DFT results

* CH3CH2NHCH3* → CH3CHNHCH3* + H* on Ru(0001): harmonic transition-state theory on r2SCAN+rVV10//rev-vdW-DF2 (remark: the same calculation in rev-vdW-DF2 missed its lab check on barriers) lg(k_fwd/s⁻¹) at 200 °C 8.1, lg(k_fwd/s⁻¹) at 300 °C 8.9, lg(k_fwd/s⁻¹) at 400 °C 9.5, log10 of the reverse reaction rate per site in s⁻¹ at unit coverages and 300 °C 4.5, reactive sticking coefficient at 300 °C (log10) 0.0
* amorphous Ga-Zn oxide (Ga:Zn = 5:1), Ga atom (neighbours O at 1.88, 1.92, 2.00, 2.01 and 2.03 Å; nearest metal Ga at 2.85 Å; 4.36 Å from the defect) at an O vacancy holding two H (charge +1; as H2; the missing O was bonded to 3 Ga; nearest metals Ga at 1.7 Å, Ga at 2.6 Å, Ga at 2.8 Å, Ga at 2.9 Å and Ga at 3.4 Å): HSE06 on r2SCAN geometries (remark: a learned potential made the glass; this form is never the stable one in HSE06) s-projected atomic spin population (PAW sphere) 0.004 electrons, p-orbital spin population in the atom's PAW sphere 0.003 electrons, net spin of d character in the atom's projector augmented-wave sphere 0.001 electrons
* t-HfO2 (101) slab in vacuum (P42/nmc, 5 cation layers), (a, b, c) = (3.6, 3.6, 5.2) Å for indexing, bare slab in a (1 × 2) simulation cell: r2SCAN+rVV10 (remark: this method missed its lab check; it may have no barrier to the lower form; only metastable) relative change in interlayer spacing from the bulk value for cation layers 1 and 2 (layer 1 at the surface, mean of the two faces) -1.4 %, relative change in interlayer spacing from the bulk value for cation layers 2 and 3 (layer 1 at the surface, mean of the two faces) -0.1 %
* aqueous cleavage of the Hf-O bond of Hf(OH)3-OTi(OH)3 (a cluster model of doped or mixed HfO2) by HF2⁻, 1 M etchant, 3 more waters treated explicitly, bond from the metal to the incoming group forms first: LC-ωPBE-D3(BJ)/SMD//B3LYP-D4 (remark: this method missed its lab check; includes the metal's uptake of water; the metal may hold too few waters; forms with a further bridge, which can be much lower, were left out) Gibbs free energy of the reactant complex relative to the separated reactants at 25 °C -20.1 kJ mol⁻¹, free energy of intermediate 1 (bond not yet cleaved, new ligand other than water bound to the metal) at 25 °C with respect to the separated reactants -87.2 kJ mol⁻¹, G_rel(TS2) at 25 °C (Hf–F bond making, isolated reactants = 0) -46.9 kJ mol⁻¹, free energy of intermediate 2, with the bond unbroken and a new non-aqua ligand on the metal centre, relative to the isolated reactants at 25 °C -118.0 kJ mol⁻¹, free energy of the third transition state (3 hydrogen transfers) relative to the isolated reactants at 25 °C -60.5 kJ mol⁻¹, Gibbs energy ΔG at 25 °C of the third intermediate referenced to the separated reactants (uncleaved bond, new ligand other than water at the metal centre) -101.4 kJ mol⁻¹
* appearance of F⁺ from gaseous NiF3 under electron impact (co-products: NiF2 + 2 e⁻): r2SCAN-D4//ωB97X-D3(BJ) (remark: not checked against measurements) thermodynamic threshold (T = 0 K) 20.03 eV
* gaseous IrF2(NH2)⁺, doublet, cation of: amidodifluoroiridium: ωB97X-D3(BJ) stockholder (Hirshfeld) charge on Ir 0.77 e, charge on each fluorine atom by Hirshfeld partitioning -0.07 e, net Hirshfeld charge on the amido (NH2) group 0.36 e, Ir Hirshfeld spin population 0.81, Hirshfeld ρs per F atom 0.13, Hirshfeld Nα − Nβ for the amido ligand -0.07
* amorphous oxide with a metal composition of In:Ga:Zn = 1:2:1, O atom (bonded to 1 In, 1 Ga and 1 Zn; 2.52 Å from the defect) at an O vacancy holding one H (charge +1; as H on metal; the missing O was bonded to 1 In and 2 Ga; nearest metals Ga at 1.9 Å, In at 2.0 Å, Ga at 2.9 Å, In at 3.1 Å and Zn at 3.3 Å): DFT-r2SCAN (remark: such values missed their lab check; a learned potential made the glass; includes a lasting rearrangement of the glass) oxygen-17 quadrupolar coupling C_Q 5.84 MHz, ηQ 0.21
* Si-alloyed polar Pca2₁ ZrO2 with Si on 6.25% of cation sites, uniform switching with polar-spacer interchange, (001) film, ε_biax = -1%, one quasirandom Zr30Si2O64 cell: r2SCAN+rVV10 saddle-point volume per cation site 33.36 Å³, calculated VBM–CBM gap (at the transition state) 4.3 eV
* gaseous Co(CO)2(NO)(CNMe), name: dicarbonyl(methyl isocyanide)(nitrosyl)cobalt: binary-encounter-Bethe (BEB) theory on Hartree-Fock orbitals with an ωB97M-V threshold (remark: not checked against measurements; its ionization threshold is unsure; Hartree-Fock's electronic state may differ from DFT's; spin-contaminated) rate coefficient for ionization by electron impact (Maxwell–Boltzmann distribution, k_BT_e = 2 eV) 4e-16 m³/s, rate coefficient for ionization by electron impact (Maxwell–Boltzmann distribution, k_BT_e = 3 eV) 2.4e-15 m³/s, rate coefficient for ionization by electron impact (Maxwell–Boltzmann distribution, k_BT_e = 5 eV) 1.5e-14 m³/s, rate coefficient for ionization by electron impact (Maxwell–Boltzmann distribution, k_BT_e = 10 eV) 8.3e-14 m³/s
* SiCl2F on Ni-terminated delta-Ni2Si(100) (axes b < a < c): rev-vdW-DF2 nearest-neighbour Si_ads–Ni_surf distance 2.17 Å, nearest-neighbour Cl_ads–Ni_surf distance 2.31 Å, F–Si bond length in the adsorbate 1.61 Å, longest Si-Cl bond length in the adsorbate 2.21 Å
* the reaction Si2H6* + Cl* → SiH3SiH2* + HCl* on Si-terminated hexagonal MoSi2(10-11): rev-vdW-DF2 breaking Si-H bond distance at the TS 2.06 Å, H–Cl distance in the transition state, forming bond 1.59 Å, imaginary frequency of the transition state (magnitude, rigid slab) 641 1/cm, q_Bader(ads) at the TS -0.20 e, ZPVE correction to the forward barrier height -0.12 eV
* the gas-phase reaction RhCp(CO)(N2) → RhCp(CO) + N2: ωB97M(2)//PBE0-D3(BJ) (remark: not checked against measurements; a ground state's spin is unsure) bond dissociation enthalpy at 298 K 114.9 kJ mol⁻¹
* single Hf adatom on 1L-MoS2: rev-vdW-DF2 (remark: the same calculation in r2SCAN+rVV10 missed its lab check on barriers; the adatom is metastable, as it's lower once it enters or rearranges the surface; it may sink or react before it hops; assumes that the spin changes freely along the path) Ea for hopping along the fast-diffusion direction 0.707 eV
* bare monoclinic WO3(001), ordered monolayer of the alcohol C10H5F17O (R-OH → RO* + H*, R = 1H,1H,2H,2H-perfluorodecyl, H* on a surface anion), 1.84 molecules per nm², 1 per cell: r2SCAN+rVV10 on rev-vdW-DF2 geometries (remark: not checked against measurements; protons moved, so the layer isn't quite the equation's product) reaction energy per molecule relative to the uncoated surface and gas-phase molecules (negative = favorable) -2.11 eV
* Si-H cleavage by HF2⁻(aq) in SiF3-H, associative pathway, 3 additional explicit waters, etchant concentration 1 mol/L: PBE0-D3(BJ)/SMD//B3LYP-D4 (remark: this method missed its lab check; no saddle was found, so a constrained structure stands in for it; in ωB97M-V/SMD it lies below a neighboring minimum, so is no barrier from that side) free energy of the Si–F bond-forming transition state TS1 relative to the isolated reactants at 25 °C 30.4 kJ mol⁻¹
* OH-terminated α-cristobalite SiO2(101), 4.9 single SiOH/nm², reaction O-SiMe2(NMe2)* + H2O2 → O-SiMe2(OOH)* + HNMe2 (co-reactant's ligand exchange; following O-H* + SiMe2(NMe2)2 → O-SiMe2(NMe2)* + HNMe2; the grafted Si is bonded to one O of the surface), periodic surface cell, 1.63 nm²: transition-state theory on ωB97M-V//r2SCAN+rVV10 (remark: r2SCAN+rVV10 missed its lab check on barriers; a higher saddle may lie on the way; a lower path may exist) log10 of the rate constant in s⁻¹ from the adsorbed state at 100 °C 1.0, log10 of the rate constant in s⁻¹ from the adsorbed state at 200 °C 3.4, log10 of the rate constant in s⁻¹ from the adsorbed state at 300 °C 5.0, log10 of the rate constant in s⁻¹ from the adsorbed state at 400 °C 6.1
* TaH2 in Fm-3m, r2SCAN structure: DFT-PBEsol average Fermi velocity 6.10 ×10⁵ m/s
* gaseous Ge(OiPr)2: PBE0-D3(BJ) molecular dipole moment 1.49 D, E(HOMO) -7.36 eV, calculated HOMO/LUMO gap, ΔEH-L 5.89 eV, zero-point energy (ZPE) 515.2 kJ mol⁻¹, S⦵(298 K) 464 J/(mol K), harmonic vibrational frequency of the most intense IR band 1002 1/cm
* OH on Se's site in free-standing monolayer PdSe2 (pentagonal): DFT-HSE06 (remark: such values missed their lab check) (+/0) charge transition level above the VBM 0.29 eV, (+/0) charge transition level below the CBM 1.92 eV, (+1/0) transition level referenced to vacuum -5.68 eV, (0/−) charge transition level above the VBM 1.37 eV, (0/−) charge transition level below the CBM 0.84 eV, (0/-1) transition level referenced to vacuum -4.61 eV
* Y–Nb pair (neutral atoms, isolated), spin-polarized (unrestricted), lowest state found: scalar-relativistic PBE0 (remark: unlike r2SCAN's) net number of unpaired electrons at 0.3 Å 2, net number of unpaired electrons at 1.3 Å 2, net number of unpaired electrons at 1.4 Å 2, net number of unpaired electrons at 1.5 Å 2, net number of unpaired electrons at 1.6 Å 2, net number of unpaired electrons at 1.8 Å 2
* magnesium- and silicon-codoped wurtzite AlN, with 4.17% and 4.17% of cation sites occupied, respectively, stress-free, Al44Mg2Si2N48 SQS supercell, one configuration, monodomain: DFT-r2SCAN (remark: not checked against measurements) elastic tensor component C11 399 GPa, elastic tensor component C12 136 GPa, elastic tensor component C13 104 GPa, elastic tensor component C33 377 GPa, elastic tensor component C44 121 GPa
* Si(001)-2x1 with a chemisorbed H layer, band of the bend of SiH bonded to three Si (4 modes per cell) at the reacting site before the step BH3(g) + H* → BH2* + H2(g) (at a surface Si atom), supercell cross-section 2.4 nm²: DFT-PBEsol harmonic vibrational frequency (intensity-weighted average) 590 1/cm
* CHCHCHCHCHO adsorbed on Ni(111): r2SCAN+rVV10//rev-vdW-DF2 (remark: the same calculation in rev-vdW-DF2 missed its lab check) formation energy relative to CH4(g), H2O(g) and H2(g) 5.34 eV
* appearance of H⁺ from gaseous ZrH4 under electron impact (co-products: ZrH3 + 2 e⁻): PBE0-D3(BJ)//ωB97X-D3(BJ) (remark: not checked against measurements) thermodynamic threshold (T = 0 K) 16.57 eV
* gas-phase reaction Zr(SH)4 → Zr(SH)3 + SH: a collision-limit estimate on CCSD(T)//PBE0-D3(BJ) (remark: not checked against measurements) upper bound on log10(k∞/s⁻¹) at 200 °C -22.2, upper bound on log10(k∞/s⁻¹) at 300 °C -15.1, upper bound on log10(k∞/s⁻¹) at 400 °C -10.1
* Pt adsorbed on free-standing monolayer 1T-PtSe2: DFT-HSE06 (remark: such values missed their lab check) (+/0) charge transition level above the VBM 0.29 eV, (+/0) charge transition level below the CBM 1.69 eV, (+1/0) transition level referenced to vacuum -5.85 eV, (0/−) charge transition level above the VBM 1.79 eV, (0/−) charge transition level below the CBM 0.19 eV, (0/-1) transition level referenced to vacuum -4.34 eV
* SiH(CH3)2(ads) → SiHCH3(ads) + CH3(ads) on Cu(111): harmonic transition-state theory on RPBE//rev-vdW-DF2 lg(k_fwd/s⁻¹) at 200 °C -2.5, lg(k_fwd/s⁻¹) at 300 °C 0.2, lg(k_fwd/s⁻¹) at 400 °C 2.0, log10 of the reverse reaction rate per site in s⁻¹ at unit coverages and 300 °C 8.8
* Cu-for-Ru substitution at the Σ9 (221)[1-10] STGB of CsCl-type RuAl, 1 solute atom per 0.80 nm²: RPBE (remark: not checked against measurements) energy change on moving the solute from a substitutional site in bulk RuAl to the most stable segregation site -0.18 eV
* cubic scandium sesquioxide in Ia-3, N on the O site, lowest-energy configuration for each charge state: DD-r2SCAN (remark: not checked against measurements) relaxation volume in charge state 0 2.4 Å³
* an isolated pair of neutral H and Ca atoms, lowest electronic state found, spin-unrestricted: scalar-relativistic PBE0 (remark: unlike r2SCAN's) net number of unpaired electrons at 0.125 Å 1
* hydrogenated amorphous silicon carbonitride (SiCN:H) with 21% H (modelled as Si46N32C26H28), reaction Si-H + HF → Si-F + H2 of one molecule with one Si-H bond, at one 1.49 Å bond picked as typical, with the attacked Si bonded to H at 1.49, N at 1.80, C at 1.88 and C at 1.96 Å, and the leaving H to 1 Si: transition-state theory on r2SCAN+rVV10 (remark: not checked against measurements; the glass is a bond-switching model; no tunnelling or back reaction) log10 of the pre-exponential factor in s⁻¹ at 25 °C, including the zero-point contribution 13.7, log10 of the pre-exponential factor in s⁻¹ at 400 °C, including the zero-point contribution 13.5, log10 of the pre-exponential factor in s⁻¹ at 900 °C, including the zero-point contribution 13.5
* C_S defect in a free-standing 1T-HfS2 monolayer: dielectric-dependent range-separated hybrid r2SCAN (remark: the same atoms are lower as another defect; such values missed their lab check) (+/0) charge transition level above the VBM 1.28 eV, (+/0) charge transition level below the CBM 1.77 eV, (+1/0) transition level referenced to vacuum -6.21 eV, (0/2−) charge transition level above the VBM 1.68 eV, (0/2−) charge transition level below the CBM 1.37 eV, (0/-2) transition level referenced to vacuum -5.81 eV